| crystal | symmetry | functional | remark | E$_f$ [eV atom⁻¹] | experiment |
|---|---|---|---|---|---|
| ScGa$_2$AlO$_6$ (scandium gallium aluminum oxide) | Cm | MACE-MPA-0 (machine-learned potential) | - | -2.71 | - |
| L12 Fe$_3$Ge | - | GGA-PBEsol | - | -0.13 | - |
| ordered Sn$_{0.5625}$Si$_{0.4375}$ | Pm | PET-MAD-S 1.6 (machine-learned potential) | - | 0.18 | - |
| ordered TiVW$_{0.5}$Mo$_{0.5}$ | C2/m | SevenNet-0 (machine-learned potential) | - | -0.11 | - |
| TaVS$_5$ (tantalum vanadium sulfide) | Pm | RPBE | doubtful: it includes the strain energy of another functional's geometry | -0.34 | - |
| Mo$_3$Se$_3$Te$_5$Ti | P3m1 | LDA | doubtful: it includes the strain energy of another functional's geometry | -0.51 | - |
| Bi$_2$GeSeTe$_3$ | Imm2 | GGA-PBEsol | - | -0.10 | - |
| rock-salt indium nitride | Fm$\bar{3}$m | GGA-PBEsol | - | -0.02 | InN (P63mc): formation enthalpy -4.8 kcal/mol (298 K) |
| BaO$_6$PbSrZr | Pmm2 | GGA-PBE | - | -2.44 | - |
| Ag3Cu3Sn2 | Pm | GGA-PBE | - | 0.05 | - |
| Al$_4$SnO$_8$ (aluminum tin oxide) | C2/m | r²SCAN | doubtful: it includes the strain energy of another functional's geometry | -2.94 | - |
| Sr2PbHfO6 | Fm-3m | r²SCAN | - | -2.79 | - |
| B$_6$Ba$_2$CdO$_{12}$ | R$\bar{3}$ | GGA-PBEsol | - | -2.56 | - |
| HgPb$_3$S$_3$Se | Pm | GGA-PBE | doubtful: it includes the strain energy of another functional's geometry | -0.36 | - |
| FeNi9 | P-6m2 | PET-OMat-S (machine-learned potential) | - | 0.01 | - |
| magnesium silicon nitride | P$\bar{6}$m2 | PET-OMat-S (machine-learned potential) | - | -0.52 | - |